compound, space group, functional, calculated band gap [eV]
NpV2O6, C2/m, hybrid DFT (HSE06), 2.4
GdCI, #12, hybrid DFT (HSE06), 0.0
Bi₂MgIrO₆, #14, hybrid DFT (HSE06), 1.0
RbAgScCl₆, #5, hybrid DFT (HSE06), 1.5